Y2Pd3Zn (P63/mmc) by r²SCAN → formation energy -0.8 eV/atom